Relaxed structures from a DFT study of SiH3CH3 adsorbed on Co/Si-terminated CoSi(100) precovered with 1.9 (EtCp) per nm²

They can include metastable forms and reference structures, such as a clean host or a free molecule. Learned potentials proposed many of the starting structures, and made any amorphous part.

A slab (C22Co64H33Si65), relaxed in rev-vdW-DF2 with the first 64 atoms held:
184
Lattice="12.4992 0 0 0 12.4992 0 0 0 27.5" pbc="T T F"
Co 0 2.219 6
Co 6.25 2.219 6
Co 3.125 5.344 6
Co 9.374 5.344 6
Co 0 8.469 6
Co 6.25 8.469 6
Co 3.125 11.594 6
Co 9.374 11.594 6
Si 0.983 0 6.055
Si 7.232 0 6.055
Si 4.107 3.125 6.055
Si 10.357 3.125 6.055
Si 0.983 6.25 6.055
Si 7.232 6.25 6.055
Si 4.107 9.374 6.055
Si 10.357 9.374 6.055
Si 4.687 0.58 6.874
Si 10.937 0.58 6.874
Co 2.468 1.562 6.929
Co 8.718 1.562 6.929
Si 1.562 3.704 6.874
Si 7.812 3.704 6.874
Co 5.593 4.687 6.929
Co 11.842 4.687 6.929
Si 4.687 6.829 6.874
Si 10.937 6.829 6.874
Co 2.468 7.812 6.929
Co 8.718 7.812 6.929
Si 1.562 9.954 6.874
Si 7.812 9.954 6.874
Co 5.593 10.937 6.929
Co 11.842 10.937 6.929
Co 4.687 2.468 8.21
Co 10.937 2.468 8.21
Co 1.562 5.593 8.21
Co 7.812 5.593 8.21
Co 4.687 8.718 8.21
Co 10.937 8.718 8.21
Co 1.562 11.842 8.21
Co 7.812 11.842 8.21
Si 0.58 1.562 8.264
Si 6.829 1.562 8.264
Si 3.704 4.687 8.264
Si 9.954 4.687 8.264
Si 0.58 7.812 8.264
Si 6.829 7.812 8.264
Si 3.704 10.937 8.264
Si 9.954 10.937 8.264
Co 5.344 0 9.138
Co 11.594 0 9.138
Si 3.125 0.983 9.084
Si 9.374 0.983 9.084
Co 2.219 3.125 9.138
Co 8.469 3.125 9.138
Si 0 4.107 9.084
Si 6.25 4.107 9.084
Co 5.344 6.25 9.138
Co 11.594 6.25 9.138
Si 3.125 7.232 9.084
Si 9.374 7.232 9.084
Co 2.219 9.374 9.138
Co 8.469 9.374 9.138
Si 0 10.357 9.084
Si 6.25 10.357 9.084
Co 0.014 2.215 10.416
Co 6.266 2.228 10.424
Co 9.381 5.337 10.419
Co 3.146 5.358 10.416
Co 0.023 8.47 10.417
Co 6.273 8.482 10.424
Co 3.141 11.61 10.422
Co 9.381 11.59 10.42
Si 4.114 3.135 10.485
Si 10.356 3.117 10.491
Si 7.226 6.239 10.502
Si 0.991 6.256 10.481
Si 4.115 9.386 10.478
Si 10.359 9.372 10.486
Si 0.985 12.497 10.498
Si 7.224 12.488 10.505
Si 4.711 0.564 11.319
Si 10.945 0.564 11.286
Co 8.728 1.52 11.322
Co 2.451 1.586 11.344
Si 1.573 3.707 11.299
Si 7.822 3.673 11.309
Co 11.856 4.662 11.29
Si 4.721 6.813 11.319
Si 10.946 6.804 11.291
Co 2.473 7.818 11.323
Co 8.728 7.768 11.319
Si 1.573 9.937 11.332
Si 7.827 9.925 11.313
Co 11.856 10.896 11.321
Co 5.6 4.669 11.372
Co 5.595 10.918 11.377
Co 4.714 2.473 12.573
Co 11.004 2.485 12.601
Co 1.613 5.601 12.588
Co 7.826 5.556 12.606
Co 4.735 8.73 12.564
Co 10.997 8.702 12.566
Co 1.587 11.826 12.6
Co 7.823 11.808 12.61
Si 3.737 4.649 12.823
Si 9.972 4.664 12.831
Si 0.61 7.809 12.835
Si 3.717 10.885 12.82
Si 9.977 10.91 12.836
Si 0.621 1.532 12.884
Si 6.83 1.526 12.873
Si 6.845 7.778 12.878
Si 3.186 0.915 13.432
Si 9.479 0.9 13.446
Co 8.521 3.014 13.399
Si 0.066 4.08 13.427
Co 11.593 6.187 13.41
Si 3.223 7.183 13.415
Co 8.53 9.268 13.403
Co 11.583 12.458 13.359
Co 5.314 6.195 13.538
Si 9.476 7.154 13.453
Co 5.302 12.446 13.531
Co 2.229 3.058 13.568
Si 6.35 3.964 13.595
Co 2.261 9.263 13.566
Si 6.354 10.218 13.6
Si 0.039 10.297 13.595
H 2.316 3.8 14.874
H 8.692 3.373 15.265
H 8.781 9.725 15.35
C 5.04 5.295 15.426
C 1.692 10.01 15.425
C 5.044 11.55 15.419
C 5.988 4.14 15.553
H 3.974 5.178 15.625
H 1.601 5.867 15.645
C 0.191 9.988 15.55
C 5.992 10.401 15.562
H 2.233 10.939 15.59
H 3.983 11.443 15.629
C 5.777 0.24 15.657
H 2.602 0.655 15.667
Si 2.237 2.149 15.682
C 5.788 6.476 15.667
C 2.178 8.704 15.697
H 5.321 1.201 15.889
H 5.352 7.448 15.893
H 12.288 1.73 15.982
H 5.617 3.2 15.977
H 10.017 5.372 16.026
H 3.202 8.497 16.012
C 12.392 8.618 16.007
H 5.629 9.457 15.986
C 7.241 4.717 16.069
C 7.133 6.087 16.06
C 1.034 7.868 16.085
H 12.23 10.822 16.093
C 7.232 10.991 16.09
C 7.12 12.36 16.064
H 11.384 8.238 16.182
H 7.915 0.568 16.299
C 8.45 3.882 16.27
H 7.936 6.79 16.287
C 8.437 10.169 16.349
H 10.001 11.68 16.297
C 1.162 6.435 16.49
C 0.581 2.205 16.584
H 3.303 2.654 16.618
C 9.701 4.601 16.748
H 0.156 6.01 16.652
H 0.292 3.253 16.758
H 8.215 3.017 16.916
H 10.533 3.894 16.869
H 8.167 9.278 16.944
C 9.6 10.917 16.984
H 10.414 10.232 17.253
H 0.646 1.692 17.556
H 3.052 6.61 17.587
H 9.521 5.091 17.718
C 2.03 6.23 17.739
H 9.27 11.427 17.902
H 2.112 5.161 17.987
H 1.602 6.754 18.606

A slab (C22Co64H33Si65), relaxed in rev-vdW-DF2 with the first 64 atoms held:
184
Lattice="12.4992 0 0 0 12.4992 0 0 0 27.5" pbc="T T F"
Co 0 2.219 6
Co 6.25 2.219 6
Co 3.125 5.344 6
Co 9.374 5.344 6
Co 0 8.469 6
Co 6.25 8.469 6
Co 3.125 11.594 6
Co 9.374 11.594 6
Si 0.983 0 6.055
Si 7.232 0 6.055
Si 4.107 3.125 6.055
Si 10.357 3.125 6.055
Si 0.983 6.25 6.055
Si 7.232 6.25 6.055
Si 4.107 9.374 6.055
Si 10.357 9.374 6.055
Si 4.687 0.58 6.874
Si 10.937 0.58 6.874
Co 2.468 1.562 6.929
Co 8.718 1.562 6.929
Si 1.562 3.704 6.874
Si 7.812 3.704 6.874
Co 5.593 4.687 6.929
Co 11.842 4.687 6.929
Si 4.687 6.829 6.874
Si 10.937 6.829 6.874
Co 2.468 7.812 6.929
Co 8.718 7.812 6.929
Si 1.562 9.954 6.874
Si 7.812 9.954 6.874
Co 5.593 10.937 6.929
Co 11.842 10.937 6.929
Co 4.687 2.468 8.21
Co 10.937 2.468 8.21
Co 1.562 5.593 8.21
Co 7.812 5.593 8.21
Co 4.687 8.718 8.21
Co 10.937 8.718 8.21
Co 1.562 11.842 8.21
Co 7.812 11.842 8.21
Si 0.58 1.562 8.264
Si 6.829 1.562 8.264
Si 3.704 4.687 8.264
Si 9.954 4.687 8.264
Si 0.58 7.812 8.264
Si 6.829 7.812 8.264
Si 3.704 10.937 8.264
Si 9.954 10.937 8.264
Co 5.344 0 9.138
Co 11.594 0 9.138
Si 3.125 0.983 9.084
Si 9.374 0.983 9.084
Co 2.219 3.125 9.138
Co 8.469 3.125 9.138
Si 0 4.107 9.084
Si 6.25 4.107 9.084
Co 5.344 6.25 9.138
Co 11.594 6.25 9.138
Si 3.125 7.232 9.084
Si 9.374 7.232 9.084
Co 2.219 9.374 9.138
Co 8.469 9.374 9.138
Si 0 10.357 9.084
Si 6.25 10.357 9.084
Co 0.019 2.222 10.42
Co 6.274 2.221 10.421
Co 3.133 5.337 10.418
Co 9.386 5.332 10.419
Co 0.013 8.479 10.425
Co 6.262 8.479 10.422
Co 3.152 11.605 10.426
Co 9.391 11.605 10.414
Si 0.993 0.009 10.488
Si 4.112 3.133 10.479
Si 10.357 3.125 10.493
Si 0.977 6.232 10.491
Si 7.226 6.231 10.487
Si 4.115 9.39 10.492
Si 10.358 9.381 10.489
Si 7.237 12.495 10.503
Si 4.726 0.563 11.316
Si 10.96 0.564 11.306
Co 2.478 1.566 11.33
Co 8.728 1.55 11.344
Si 1.573 3.675 11.344
Si 7.824 3.674 11.344
Co 5.588 4.663 11.323
Co 11.839 4.652 11.335
Si 4.683 6.822 11.289
Si 10.938 6.817 11.29
Co 2.471 7.781 11.294
Co 8.726 7.77 11.288
Si 1.587 9.943 11.293
Si 7.821 9.938 11.296
Co 11.851 10.939 11.34
Co 5.62 10.925 11.375
Co 10.98 2.442 12.593
Co 4.738 2.485 12.573
Co 1.566 5.557 12.591
Co 7.82 5.568 12.584
Co 4.716 8.737 12.584
Co 10.982 8.742 12.597
Co 1.627 11.849 12.595
Co 7.862 11.825 12.614
Si 0.596 1.551 12.833
Si 6.835 1.554 12.828
Si 0.614 7.772 12.831
Si 6.849 7.799 12.825
Si 9.986 10.911 12.842
Si 3.706 4.646 12.874
Si 9.958 4.639 12.868
Si 3.753 10.911 12.856
Si 3.251 0.912 13.42
Co 5.305 6.239 13.377
Co 11.556 6.231 13.382
Si 3.193 7.167 13.431
Si 9.447 7.158 13.422
Co 2.219 9.308 13.405
Co 8.503 9.29 13.362
Si 0.121 10.259 13.441
Si 9.46 0.889 13.484
Co 8.517 2.98 13.546
Co 2.275 2.96 13.566
Si 0.007 4.068 13.587
Si 6.263 4.086 13.575
Si 6.361 10.225 13.614
Co 5.359 12.442 13.557
Co 11.657 12.362 13.563
H 12.382 12.42 14.899
H 9.238 0.52 15.357
C 1.33 2.798 15.438
C 7.579 2.84 15.433
H 5.626 6.508 15.402
H 11.888 6.462 15.378
C 6.163 11.844 15.447
H 7.124 12.346 15.547
C 8.795 3.543 15.637
C 0.212 3.797 15.554
C 6.461 3.836 15.55
C 6.047 10.351 15.569
Si 10.693 12.423 15.593
H 1.17 1.742 15.661
H 7.428 1.789 15.673
C 2.545 3.502 15.655
H 2.042 12.02 15.664
C 4.896 12.41 15.721
H 9.604 10.202 15.825
H 3.495 3.026 15.894
H 9.744 3.064 15.876
H 4.739 0.953 16.008
H 5.517 3.519 16.009
H 11.77 3.473 16.014
C 2.212 4.87 16.021
C 8.463 4.911 15.999
C 0.854 5.042 16.023
C 7.104 5.081 16.01
C 4.668 10.135 16.033
H 1.742 9.585 16.125
H 6.852 9.815 16.093
C 3.994 11.324 16.122
H 2.941 5.656 16.22
H 9.192 5.699 16.194
C 0.098 6.307 16.246
H 0.779 7.174 16.221
H 7.028 7.209 16.234
H 4.24 9.148 16.206
C 6.347 6.342 16.256
C 10.271 10.805 16.465
C 2.575 11.556 16.523
H 11.139 0.937 16.614
H 11.179 10.206 16.64
C 1.827 10.303 16.962
H 0.809 10.549 17.297
H 2.552 12.318 17.325
H 9.772 10.993 17.428
C 11.76 6.319 17.53
H 11.088 5.45 17.58
H 4.854 5.464 17.594
C 5.535 6.327 17.557
H 11.146 7.231 17.589
H 4.934 7.244 17.659
H 2.344 9.797 17.793
H 6.207 6.261 18.425
H 12.415 6.287 18.413

A slab (C22Co64H33Si65), relaxed in rev-vdW-DF2 with the first 64 atoms held:
184
Lattice="12.4992 0 0 0 12.4992 0 0 0 27.5" pbc="T T F"
Co 0 2.219 6
Co 6.25 2.219 6
Co 3.125 5.344 6
Co 9.374 5.344 6
Co 0 8.469 6
Co 6.25 8.469 6
Co 3.125 11.594 6
Co 9.374 11.594 6
Si 0.983 0 6.055
Si 7.232 0 6.055
Si 4.107 3.125 6.055
Si 10.357 3.125 6.055
Si 0.983 6.25 6.055
Si 7.232 6.25 6.055
Si 4.107 9.374 6.055
Si 10.357 9.374 6.055
Si 4.687 0.58 6.874
Si 10.937 0.58 6.874
Co 2.468 1.562 6.929
Co 8.718 1.562 6.929
Si 1.562 3.704 6.874
Si 7.812 3.704 6.874
Co 5.593 4.687 6.929
Co 11.842 4.687 6.929
Si 4.687 6.829 6.874
Si 10.937 6.829 6.874
Co 2.468 7.812 6.929
Co 8.718 7.812 6.929
Si 1.562 9.954 6.874
Si 7.812 9.954 6.874
Co 5.593 10.937 6.929
Co 11.842 10.937 6.929
Co 4.687 2.468 8.21
Co 10.937 2.468 8.21
Co 1.562 5.593 8.21
Co 7.812 5.593 8.21
Co 4.687 8.718 8.21
Co 10.937 8.718 8.21
Co 1.562 11.842 8.21
Co 7.812 11.842 8.21
Si 0.58 1.562 8.264
Si 6.829 1.562 8.264
Si 3.704 4.687 8.264
Si 9.954 4.687 8.264
Si 0.58 7.812 8.264
Si 6.829 7.812 8.264
Si 3.704 10.937 8.264
Si 9.954 10.937 8.264
Co 5.344 0 9.138
Co 11.594 0 9.138
Si 3.125 0.983 9.084
Si 9.374 0.983 9.084
Co 2.219 3.125 9.138
Co 8.469 3.125 9.138
Si 0 4.107 9.084
Si 6.25 4.107 9.084
Co 5.344 6.25 9.138
Co 11.594 6.25 9.138
Si 3.125 7.232 9.084
Si 9.374 7.232 9.084
Co 2.219 9.374 9.138
Co 8.469 9.374 9.138
Si 0 10.357 9.084
Si 6.25 10.357 9.084
Co 0.02 2.223 10.418
Co 6.275 2.224 10.418
Co 3.131 5.339 10.419
Co 9.384 5.334 10.421
Co 0.013 8.478 10.426
Co 6.26 8.48 10.424
Co 3.153 11.604 10.426
Co 9.392 11.602 10.413
Si 0.994 0.007 10.486
Si 4.112 3.137 10.476
Si 10.357 3.127 10.49
Si 0.975 6.232 10.496
Si 7.225 6.232 10.491
Si 4.114 9.389 10.495
Si 10.358 9.378 10.492
Si 7.237 12.493 10.501
Si 4.725 0.567 11.309
Si 10.961 0.56 11.302
Co 8.729 1.548 11.336
Co 2.479 1.566 11.324
Si 1.573 3.676 11.344
Si 7.825 3.676 11.344
Co 5.589 4.666 11.322
Co 11.838 4.652 11.335
Si 4.683 6.823 11.29
Si 10.938 6.817 11.292
Co 2.47 7.78 11.299
Co 8.724 7.769 11.293
Si 1.588 9.942 11.295
Si 7.821 9.936 11.298
Co 11.853 10.935 11.34
Co 5.62 10.925 11.378
Co 10.98 2.439 12.583
Co 4.739 2.496 12.565
Co 1.564 5.554 12.6
Co 7.818 5.566 12.592
Co 4.715 8.737 12.59
Co 10.982 8.74 12.602
Co 7.864 11.824 12.61
Co 1.63 11.851 12.593
Si 0.597 1.55 12.823
Si 6.838 1.569 12.809
Si 0.615 7.769 12.843
Si 6.85 7.799 12.837
Si 9.988 10.908 12.844
Si 3.705 4.648 12.883
Si 9.958 4.638 12.874
Si 3.756 10.918 12.863
Si 3.258 0.919 13.41
Co 5.305 6.242 13.377
Co 11.554 6.228 13.385
Si 3.193 7.166 13.437
Si 9.445 7.155 13.427
Co 2.223 9.311 13.404
Co 8.5 9.291 13.366
Si 0.126 10.26 13.444
Si 9.467 0.884 13.473
Co 8.524 2.971 13.541
Co 5.372 12.466 13.535
Co 2.274 2.959 13.562
Si 0.001 4.06 13.584
Si 6.26 4.091 13.584
Si 6.351 10.229 13.615
Co 11.661 12.361 13.559
H 12.389 12.416 14.893
H 9.247 0.516 15.358
C 1.318 2.745 15.411
C 7.571 2.785 15.4
H 11.896 6.415 15.366
C 6.221 11.889 15.403
C 0.175 3.713 15.537
C 6.456 3.783 15.547
H 5.856 6.614 15.462
H 7.211 12.334 15.478
H 1.177 1.685 15.621
H 7.411 1.733 15.624
C 8.788 3.475 15.638
C 6.029 10.409 15.562
H 2.148 12.297 15.643
Si 10.701 12.421 15.592
C 4.994 0.032 15.684
C 2.509 3.476 15.668
H 9.655 10.176 15.827
H 3.469 3.02 15.908
H 9.73 2.983 15.877
H 4.898 1.086 15.95
H 11.732 3.353 15.967
H 5.511 3.457 15.998
C 2.136 4.82 16.085
C 8.46 4.825 16.068
C 0.771 4.948 16.076
C 7.101 4.996 16.084
H 1.434 7.698 16.075
H 6.814 9.859 16.096
C 4.645 10.278 16.056
C 4.044 11.506 16.132
H 2.849 5.605 16.338
H 9.2 5.584 16.325
C 12.437 6.152 16.331
H 4.166 9.32 16.264
H 1.642 9.967 16.258
C 6.325 6.223 16.412
H 7.89 7.735 16.369
C 10.289 10.806 16.474
C 2.654 11.86 16.534
H 11.153 0.934 16.61
H 11.208 10.238 16.684
C 0.682 7.382 16.816
H 5.461 5.949 17.046
H 11.609 5.893 17.017
H 12.489 8.222 16.971
C 7.137 7.332 17.067
C 1.813 10.706 17.056
H 2.696 0.182 17.274
H 6.489 8.158 17.389
H 9.76 10.998 17.419
H 0.832 11.06 17.405
H 1.199 7.185 17.767
H 2.307 10.193 17.896
H 7.667 6.953 17.954

A slab (C22Co64H33Si65), relaxed in rev-vdW-DF2 with the first 64 atoms held:
184
Lattice="12.4992 0 0 0 12.4992 0 0 0 27.5" pbc="T T F"
Co 0 2.219 6
Co 6.25 2.219 6
Co 3.125 5.344 6
Co 9.374 5.344 6
Co 0 8.469 6
Co 6.25 8.469 6
Co 3.125 11.594 6
Co 9.374 11.594 6
Si 0.983 0 6.055
Si 7.232 0 6.055
Si 4.107 3.125 6.055
Si 10.357 3.125 6.055
Si 0.983 6.25 6.055
Si 7.232 6.25 6.055
Si 4.107 9.374 6.055
Si 10.357 9.374 6.055
Si 4.687 0.58 6.874
Si 10.937 0.58 6.874
Co 2.468 1.562 6.929
Co 8.718 1.562 6.929
Si 1.562 3.704 6.874
Si 7.812 3.704 6.874
Co 5.593 4.687 6.929
Co 11.842 4.687 6.929
Si 4.687 6.829 6.874
Si 10.937 6.829 6.874
Co 2.468 7.812 6.929
Co 8.718 7.812 6.929
Si 1.562 9.954 6.874
Si 7.812 9.954 6.874
Co 5.593 10.937 6.929
Co 11.842 10.937 6.929
Co 4.687 2.468 8.21
Co 10.937 2.468 8.21
Co 1.562 5.593 8.21
Co 7.812 5.593 8.21
Co 4.687 8.718 8.21
Co 10.937 8.718 8.21
Co 1.562 11.842 8.21
Co 7.812 11.842 8.21
Si 0.58 1.562 8.264
Si 6.829 1.562 8.264
Si 3.704 4.687 8.264
Si 9.954 4.687 8.264
Si 0.58 7.812 8.264
Si 6.829 7.812 8.264
Si 3.704 10.937 8.264
Si 9.954 10.937 8.264
Co 5.344 0 9.138
Co 11.594 0 9.138
Si 3.125 0.983 9.084
Si 9.374 0.983 9.084
Co 2.219 3.125 9.138
Co 8.469 3.125 9.138
Si 0 4.107 9.084
Si 6.25 4.107 9.084
Co 5.344 6.25 9.138
Co 11.594 6.25 9.138
Si 3.125 7.232 9.084
Si 9.374 7.232 9.084
Co 2.219 9.374 9.138
Co 8.469 9.374 9.138
Si 0 10.357 9.084
Si 6.25 10.357 9.084
Co 0.019 2.235 10.427
Co 6.259 2.232 10.424
Co 3.153 5.346 10.422
Co 9.396 5.348 10.42
Co 0.01 8.46 10.417
Co 6.262 8.463 10.419
Co 3.139 11.606 10.423
Co 9.388 11.592 10.417
Si 0.983 0.01 10.484
Si 7.234 0.004 10.483
Si 4.108 3.124 10.508
Si 10.364 3.13 10.496
Si 0.991 6.253 10.484
Si 7.232 6.251 10.492
Si 4.104 9.358 10.484
Si 10.355 9.357 10.488
Si 4.705 0.562 11.303
Si 10.945 0.575 11.296
Co 8.739 1.533 11.3
Si 1.605 3.689 11.331
Si 7.827 3.687 11.298
Co 11.861 4.688 11.339
Si 4.699 6.796 11.348
Si 10.954 6.803 11.345
Co 2.468 7.785 11.324
Co 8.72 7.779 11.325
Si 1.558 9.944 11.287
Si 7.819 9.946 11.283
Co 5.601 10.904 11.299
Co 11.845 10.909 11.291
Co 2.477 1.548 11.37
Co 5.604 4.675 11.361
Co 4.707 2.432 12.62
Co 10.998 2.492 12.621
Co 1.633 5.615 12.583
Co 7.877 5.593 12.59
Co 4.697 8.695 12.577
Co 10.947 8.694 12.588
Co 1.587 11.858 12.574
Co 7.869 11.875 12.588
Si 0.616 1.54 12.824
Si 9.988 4.686 12.836
Si 3.721 10.919 12.815
Si 9.988 10.916 12.824
Si 6.855 1.537 12.851
Si 3.728 4.652 12.87
Si 0.586 7.778 12.869
Si 6.839 7.774 12.854
Co 8.479 3.058 13.395
Si 0.13 4.052 13.437
Co 2.183 9.361 13.375
Co 8.445 9.363 13.37
Si 0.068 10.299 13.429
Si 6.341 10.273 13.419
Co 5.397 12.384 13.399
Co 11.588 12.442 13.391
Si 9.48 0.938 13.455
Si 6.371 4.015 13.47
Si 3.223 0.833 13.568
Co 2.217 3.054 13.57
Co 5.409 6.114 13.552
Co 11.661 6.104 13.569
Si 3.153 7.214 13.576
Si 9.4 7.207 13.576
H 8.847 9.622 15.324
H 5.431 12.471 15.265
C 1.87 2.046 15.435
C 10.704 5.905 15.429
C 4.513 6.034 15.449
H 2.409 9.593 15.387
C 2.769 0.85 15.516
C 9.576 6.894 15.536
H 0.792 1.965 15.577
H 10.554 4.846 15.641
C 5.703 6.779 15.634
C 3.365 6.99 15.559
H 4.401 4.98 15.67
C 11.906 6.623 15.672
C 2.648 3.175 15.794
H 6.676 6.335 15.833
H 2.35 12.377 15.798
H 0.361 6.156 15.914
H 2.238 4.153 16.042
H 8.626 6.555 15.963
H 2.426 6.65 16.013
C 5.33 8.137 15.99
C 3.963 8.259 16.003
H 10.915 10.885 16.011
C 4.019 1.334 16.118
H 6.792 1.947 16.099
C 11.551 7.979 16.064
C 10.189 8.13 16.055
C 3.955 2.704 16.215
H 6.035 8.949 16.178
C 3.159 9.493 16.227
H 3.801 10.384 16.156
C 5.211 0.465 16.283
H 12.273 8.761 16.298
C 9.386 9.361 16.292
H 4.778 3.334 16.55
H 7.801 4.39 16.689
H 7.312 0.408 16.816
C 6.485 1.133 16.774
C 10.16 10.586 16.757
H 9.488 11.443 16.907
H 4.967 12.082 16.902
H 8.555 9.136 16.986
C 2.372 9.498 17.543
H 1.735 8.606 17.631
H 1.728 10.388 17.614
H 10.678 10.386 17.708
H 6.343 1.55 17.782
Si 7.641 4.516 18.173
H 7.406 6.99 18.329
H 3.062 9.503 18.4
H 6.219 4.198 18.507
H 9.115 6.508 18.494
H 8.516 3.49 18.816
C 8.083 6.242 18.768
H 7.991 6.304 19.862

A slab (C22Co64H33Si65), relaxed in rev-vdW-DF2 with the first 64 atoms held:
184
Lattice="12.4992 0 0 0 12.4992 0 0 0 30" pbc="T T F"
Co 0 2.219 6
Co 6.25 2.219 6
Co 3.125 5.344 6
Co 9.374 5.344 6
Co 0 8.469 6
Co 6.25 8.469 6
Co 3.125 11.594 6
Co 9.374 11.594 6
Si 0.983 0 6.055
Si 7.232 0 6.055
Si 4.107 3.125 6.055
Si 10.357 3.125 6.055
Si 0.983 6.25 6.055
Si 7.232 6.25 6.055
Si 4.107 9.374 6.055
Si 10.357 9.374 6.055
Si 4.687 0.58 6.874
Si 10.937 0.58 6.874
Co 2.468 1.562 6.929
Co 8.718 1.562 6.929
Si 1.562 3.704 6.874
Si 7.812 3.704 6.874
Co 5.593 4.687 6.929
Co 11.842 4.687 6.929
Si 4.687 6.829 6.874
Si 10.937 6.829 6.874
Co 2.468 7.812 6.929
Co 8.718 7.812 6.929
Si 1.562 9.954 6.874
Si 7.812 9.954 6.874
Co 5.593 10.937 6.929
Co 11.842 10.937 6.929
Co 4.687 2.468 8.21
Co 10.937 2.468 8.21
Co 1.562 5.593 8.21
Co 7.812 5.593 8.21
Co 4.687 8.718 8.21
Co 10.937 8.718 8.21
Co 1.562 11.842 8.21
Co 7.812 11.842 8.21
Si 0.58 1.562 8.264
Si 6.829 1.562 8.264
Si 3.704 4.687 8.264
Si 9.954 4.687 8.264
Si 0.58 7.812 8.264
Si 6.829 7.812 8.264
Si 3.704 10.937 8.264
Si 9.954 10.937 8.264
Co 5.344 0 9.139
Co 11.594 0 9.139
Si 3.125 0.983 9.084
Si 9.374 0.983 9.084
Co 2.219 3.125 9.139
Co 8.469 3.125 9.139
Si 0 4.107 9.084
Si 6.25 4.107 9.084
Co 5.344 6.25 9.139
Co 11.594 6.25 9.139
Si 3.125 7.232 9.084
Si 9.374 7.232 9.084
Co 2.219 9.374 9.139
Co 8.469 9.374 9.139
Si 0 10.357 9.084
Si 6.25 10.357 9.084
Co 0.019 2.235 10.427
Co 6.259 2.231 10.424
Co 3.153 5.345 10.423
Co 9.396 5.348 10.42
Co 0.01 8.461 10.418
Co 6.263 8.463 10.42
Co 3.139 11.606 10.423
Co 9.388 11.591 10.417
Si 0.983 0.011 10.485
Si 7.234 0.003 10.483
Si 4.108 3.124 10.509
Si 10.364 3.13 10.497
Si 0.991 6.254 10.484
Si 7.232 6.251 10.494
Si 4.104 9.359 10.484
Si 10.354 9.357 10.49
Si 4.705 0.562 11.304
Si 10.945 0.575 11.296
Co 8.739 1.533 11.299
Si 1.604 3.689 11.331
Si 7.828 3.687 11.297
Co 11.86 4.689 11.338
Si 4.7 6.795 11.349
Si 10.952 6.803 11.346
Co 2.467 7.787 11.323
Co 8.72 7.779 11.328
Si 1.558 9.945 11.287
Si 7.82 9.945 11.286
Co 5.601 10.904 11.299
Co 11.845 10.909 11.291
Co 2.477 1.549 11.37
Co 5.604 4.674 11.362
Co 4.707 2.433 12.622
Co 10.998 2.491 12.62
Co 1.632 5.614 12.582
Co 7.877 5.592 12.592
Co 4.698 8.695 12.577
Co 10.946 8.694 12.591
Co 1.588 11.86 12.574
Co 7.868 11.873 12.588
Si 0.616 1.539 12.823
Si 6.856 1.536 12.849
Si 9.989 4.685 12.837
Si 3.721 10.922 12.814
Si 9.986 10.915 12.825
Si 3.727 4.651 12.868
Si 0.586 7.78 12.868
Si 6.838 7.772 12.857
Co 8.48 3.056 13.393
Si 0.126 4.054 13.437
Co 2.184 9.363 13.375
Co 8.445 9.36 13.375
Si 0.068 10.301 13.43
Si 6.34 10.273 13.422
Co 5.398 12.385 13.4
Co 11.587 12.441 13.392
Si 9.479 0.936 13.455
Si 6.373 4.012 13.472
Si 3.225 0.834 13.572
Co 2.213 3.053 13.574
Co 5.409 6.108 13.553
Co 11.66 6.109 13.567
Si 3.15 7.215 13.572
Si 9.399 7.201 13.587
H 5.452 0.028 15.28
H 8.837 9.612 15.314
C 1.855 2.038 15.432
C 10.722 5.911 15.437
C 4.499 6.029 15.444
H 2.429 9.6 15.354
C 2.769 0.853 15.52
C 3.359 6.994 15.549
H 0.777 1.943 15.563
C 5.695 6.759 15.645
C 9.582 6.885 15.552
H 10.588 4.851 15.653
H 4.374 4.975 15.652
C 11.916 6.644 15.669
C 2.615 3.176 15.799
H 2.36 12.374 15.802
H 0.379 6.19 15.903
H 6.66 6.307 15.866
H 2.19 4.149 16.047
H 8.641 6.537 15.992
H 2.418 6.662 16.005
C 5.332 8.123 15.992
C 3.968 8.259 15.994
H 10.897 10.887 16.018
C 4.008 1.353 16.131
H 6.774 2.014 16.121
C 11.549 7.998 16.056
C 10.185 8.133 16.057
H 3.82 10.388 16.132
C 3.923 2.72 16.232
H 6.045 8.926 16.189
C 3.172 9.5 16.203
C 5.216 0.505 16.3
H 12.263 8.789 16.282
C 9.371 9.358 16.287
H 4.735 3.36 16.574
C 6.472 1.201 16.8
C 10.131 10.591 16.754
H 7.31 0.492 16.861
H 9.45 11.445 16.883
H 4.986 12.114 16.913
H 8.536 9.127 16.974
C 2.368 9.522 17.507
H 1.731 8.63 17.6
H 1.719 10.41 17.556
H 10.632 10.401 17.715
H 6.312 1.628 17.802
H 3.044 9.542 18.375
H 1.441 0.024 19.357
H 12.396 9.89 19.723
H 2.447 11.463 20.37
C 1.524 12.059 20.351
Si 0.029 10.986 20.729
H 11.275 11.799 20.697
H 1.623 0.364 21.093
H 0.153 10.366 22.081
